DFT results

crystal; symmetry; system; functional; remark; result
YAG (YAG); -; Se_O, optimal growth conditions for doping, Se at 0 eV and O at -3.04 eV on a chemical-potential scale where the pure elements are 0; r2SCAN with HSE06 band edges; not checked against measurements; "formation energy with Fermi level at valence band top (charge +2) -0.34 eV; formation energy with Fermi level at valence band top (charge +1) 1.75 eV; formation energy with Fermi level at valence band top (charge 0) 3.97 eV; formation energy with Fermi level in mid gap 3.97 eV"
diamond(100)-(2×1), with one H on each dimer atom, after replacing 7.9 H per nm² by F; -; simulation cell with a 1.01 nm² cross-section parallel to the surface; r2SCAN+rVV10; this method missed its lab check on level shifts; "highest occupied level of the slab's upper half (relative to vacuum) -6.69 eV; lowest unoccupied level of the slab's upper half (relative to vacuum) -1.23 eV"
amorphous indium-zinc oxide (5:1 In:Zn); -; O atom (of those within 4 Å) whose 1s level changes most at an O vacancy (charge +2); LAK ΔSCF on r2SCAN geometries; "not checked against measurements; a learned potential made the glass; without the cell's charged background, about 0.2 eV higher per unit of positive charge; some sites aren't minima in HSE06; some sites include a lasting rearrangement of the glass"; "core-level O 1s binding-energy shift (relative to its element's mean in the defect-free film, mean over 34 sites) 0.35 eV; core-level O 1s binding-energy shift (relative to its element's mean in the defect-free film, lowest of 34 sites) -0.76 eV; core-level O 1s binding-energy shift (relative to its element's mean in the defect-free film, highest of 34 sites) 1.10 eV; core-level O 1s binding-energy shift (relative to its element's mean in the defect-free film, mean over the 4 sites where it's bonded to 2 In and 1 Zn) 0.04 eV; core-level O 1s binding-energy shift (relative to its element's mean in the defect-free film, mean over the 7 sites where it's bonded to 3 In) 0.19 eV; core-level O 1s binding-energy shift (relative to its element's mean in the defect-free film, mean over the 8 sites where it's bonded to 3 In and 1 Zn) 0.46 eV"
reaction Si2Cl6* → 2 SiCl3* on Si-terminated tetragonal MoSi2(112) precovered with 2.4 (CH3)3CN per nm²; -; 1.65 nm² of surface per periodic cell; harmonic transition-state theory on rev-vdW-DF2; "this method missed its lab check on clean surfaces' barriers; only an estimate, as no saddle converged; may be too fast, as any rise to the separated fragments isn't counted"; "log10 of the forward rate constant in s⁻¹ (200 °C) -1.3; log10 of the forward rate constant in s⁻¹ (300 °C) 1.4; log10 of the forward rate constant in s⁻¹ (400 °C) 3.3; log10 of the reaction probability per collision from the gas (300 °C, if the layer doesn't block it) -11.5"
nitrided SiO2 on the polar faces of 4H-SiC; -; "O atom (bonded to 2 Si at 1.62 to 1.68 Å with an angle of 118°; 3.1 Å from the defect's centre; 4.0 Å into the amorphous SiO2 from the interface at the Si face (0001) of 4H-SiC) at interstitial H (charge +1; 1.4 Å into the amorphous SiO2 from the interface at the Si face (0001) of 4H-SiC) in a stack"; PBEsol ΔSCF on HSE06 geometries; "atoms' shifts narrowly missed their lab check; one small model of the interface"; "core-level O 1s binding-energy shift (relative to the same atom without the defect) 0.84 eV; initial-state part of the O 1s shift (relative to the same atom without the defect) 0.88 eV; final-state (screening) part of the O 1s shift (relative to the same atom without the defect) -0.04 eV"
OsAl; Pm-3m; Hf on Al's site; r²SCAN; not checked against measurements; solution energy (against bulk Hf and bulk Al) -0.44 eV
(0001) surface of ruthenium with every fcc hollow occupied by one hydrogen atom; -; "Hf atom (in C16H41HfN4, which has no bond to the surface; bonded to 4 N) of reacted Hf(NEt2)4 (turned into C16H41HfN4 (with H from the slab, with no bond to the surface)), adsorbate coverage of 0.63 per nm²"; RPBE ΔSCF on r2SCAN+rVV10 geometries; "its lab check passed, but had no case like this; its calibration, in a metal, may not carry over; other products may be lower; a charge-transfer final state, so the main line may lie higher; less sure for a transition metal in a compound"; core-level Hf 4f7/2 binding energy (from the Fermi level, calibrated to one measured line) 15.92 eV
CoCp(CO)2 adsorbed on Ge(100)-(2×1), with one OH and one H on each dimer, and every OH on the same side of the row; -; associative (non-dissociative) adsorption at 0.78 nm⁻²; RPBE-D3//r2SCAN+rVV10; "not checked against measurements; at best metastable, as a reacted form is lower in r2SCAN+rVV10"; adsorption energy (negative if bound) -0.59 eV